dissociation step *CH<sub>2</sub>C(O)CHCC → *CCCHCO + *CH<sub>2</sub> on the (10-11) facet of Ru by r2SCAN+rVV10//rev-vdW-DF2 (remark: not checked against measurements) -> reaction energy with each species adsorbed separately 0.08 eV